{"formula": "B2 RuV", "case": "zinc dopant on a vanadium site (Zn_V), 1-in-16 replacement", "xc": "optB88-vdW", "remark": "doubtful: it includes the strain energy of another functional's geometry", "ΔE_sub [eV]": -0.76}
{"formula": "La2OS2", "case": "(010) thin film, thickness t ≈ 8 Å (ordered-cell indices)", "xc": "r²SCAN", "calculated band gap [eV]": 2.46}
{"formula": "FeSeS", "sg": "P21/c, No. 14", "case": "neutral selenium antisite on the sulfur site (Se_S), relative to the pure elements, supercell of 24 atoms", "xc": "HSE06", "energy of formation [eV]": 0.39}
{"formula": "IrBaP", "sg": "Cmce, No. 64", "xc": "HSE06", "DOS within ~0.4 eV of E_F [states/eV per atom]": 0.282}
{"formula": "NbCaB4", "sg": "P6/mmm, No. 191", "case": "(11-20) surface plane, film thickness 9.3 Å", "xc": "LDA", "DOS within ~0.2 eV of E_F [states/eV per atom]": 0.399}
{"formula": "VTi2O6", "sg": "Pnnm, No. 58", "xc": "HSE06", "calculated band gap [eV]": 2.45}
{"formula": "Sr4SbTe2Cl", "sg": "I4/mmm, No. 139", "case": "(100) surface plane, film thickness 9.8 Å", "xc": "SevenNet-0 (machine-learned potential)", "γ_surf [J m-2]": 0.23}
{"formula": "PtRu", "sg": "R-3m, No. 166", "case": "(11-20) surface plane, film thickness 5.4 Å", "xc": "GGA-PBEsol", "γ_surf [J m-2]": 2.69}
{"formula": "SrCaSn6", "sg": "R-3m", "case": "(10-11) surface, 11.5 Å film", "xc": "PET-MAD-S 1.6 (machine-learned potential)", "γ_surf [J m-2]": 0.46}
{"formula": "MgLa2FeSe3S3", "sg": "R3", "xc": "rMS-RPBEl", "total magnetic moment per atom [μ_B/atom]": 0.17}
{"formula": "Ta2BSe2", "case": "sulfur dopant on a selenium site (S_Se) in a sheet, 1-in-14 replacement", "xc": "GGA-PBEsol", "DOS within ~0.4 eV of E_F [states/eV per atom]": 0.353}
{"formula": "ordered MoS0.5Se0.5Te", "sg": "C2/m, No. 12", "case": "freestanding sheet, 1-layer", "xc": "HSE06+D3", "calculated band gap [eV]": 1.84}
{"formula": "CoNiMg2Sb2", "sg": "Ibam, No. 72", "xc": "HSE06", "DOS within ~0.4 eV of E_F [states/eV per atom]": 0.231, "spin polarization P close to the Fermi level [%]": -6.85, "largest on-site spin moment [μ_B]": 1.741}
{"formula": "ordered GaP0.5Sb0.5", "sg": "I-42d, No. 122", "case": "(110) surface plane, film thickness 4.1 Å", "xc": "r²SCAN", "γ_surf [J m-2]": 0.53}
{"formula": "Zn3S2Te", "sg": "P63mc, No. 186", "case": "(10-10) surface plane, film thickness 3.4 Å", "xc": "HSE03+SOC", "calculated direct band gap [eV]": 1.839}
{"formula": "Hf8Co4SnSb3", "sg": "Cm", "xc": "PET-OMat-S (machine-learned potential)", "isotropic aggregate V_S [km s⁻¹]": 2.138, "Debye temperature from elastic wave velocities [K]": 264.1}
{"formula": "Mo2VTiN4", "sg": "P3m1, No. 156", "case": "(11-20) surface plane, film thickness 5.6 Å", "xc": "r²SCAN", "γ_surf [J m-2]": 2.53}
{"formula": "wurtzite magnesium sulfide", "sg": "P63mc, No. 186", "case": "(11-20) surface plane, film thickness 14.1 Å", "xc": "r2SCAN+D4", "CBM depth below vacuum [eV]": 2.65}
{"formula": "ZnWO4 (zinc tungstate)", "sg": "I41/a, No. 88", "xc": "HSE06", "calculated band gap [eV]": 3.62}
{"formula": "L12 Rh3Nb", "case": "(111) surface plane, film thickness 6.7 Å", "xc": "mBEEF", "remark": "doubtful: it includes the strain energy of another functional's geometry", "γ_surf [J m-2]": 2.44}
{"formula": "GaAuZr", "sg": "P63mc, No. 186", "case": "(11-20) surface plane, film thickness 6.5 Å", "xc": "GGA-PBEsol", "DOS within ~0.2 eV of E_F [states/eV per atom]": 0.917}
{"formula": "YLa6Se8", "sg": "I4/mmm, No. 139", "case": "neutral yttrium antisite on the lanthanum site (Y_La), simulation box of 30 atoms", "xc": "GGA-PBEsol", "DOS within ~0.4 eV of E_F [states/eV per atom]": 0.494}
{"formula": "Au2La3As4", "case": "(010) thin film, around 8 Å in thickness, indices relative to the ordered structure's axes, outermost As exchanged for P", "xc": "GGA-PBEsol", "WF [eV]": 3.79}
{"formula": "Sn3Au3K", "sg": "Pmmn, No. 59", "case": "(100) surface plane, film thickness 9.3 Å", "xc": "vdW-DF-C09", "remark": "doubtful: it includes the strain energy of another functional's geometry", "γ_surf [J m-2]": 0.80}
{"formula": "Zr2PtSi2Ge", "sg": "Pmn21", "case": "(100) surface, 4.0 Å film", "xc": "GGA-PBEsol", "γ_surf [J m-2]": 1.68}
{"formula": "BeZnSnGeP4", "sg": "I-4", "xc": "LDA", "remark": "doubtful: it includes the strain energy of another functional's geometry", "alloy formation enthalpy from the I-4 parent compounds Be2SnGeP4 and Zn2SnGeP4 [meV/atom]": 16.26}
{"formula": "ZrSn3Se8", "sg": "P2/m", "xc": "rVV10", "DOS within ~0.4 eV of E_F [states/eV per atom]": 0.281}
{"formula": "Cs3VO2S2", "sg": "Imm2", "case": "(100) surface, 13.0 Å film", "xc": "HSE06", "calculated band gap [eV]": 3.22}
{"formula": "NiSc2Mg", "sg": "P4/mmm, No. 123", "xc": "r2SCAN+rVV10", "formation energy [eV/atom]": -0.27}
{"formula": "Fe5B2Si", "sg": "I4/mcm, No. 140", "case": "manganese dopant on a silicon site (Mn_Si), 1-in-4 replacement", "xc": "r²SCAN", "ΔE_sub [eV]": 2.47}
{"formula": "ordered Hf0.5Zr0.25Ti0.25N", "sg": "P4/mmm, No. 123", "xc": "r2SCAN+rVV10", "DOS within ~0.4 eV of E_F [states/eV per atom]": 0.369}
{"formula": "Pt4VS3Se7", "sg": "Cm, No. 8", "case": "bismuth dopant on a platinum site (Bi_Pt) (site 4 of 4), x_Bi = 25%", "xc": "r2SCAN+D3(BJ)", "DOS within ~0.4 eV of E_F [states/eV per atom]": 0.411, "spin polarization P close to the Fermi level [%]": 29.37, "net spin magnetic moment per cell [μ_B]": 1.423, "largest on-site spin moment [μ_B]": 1.671}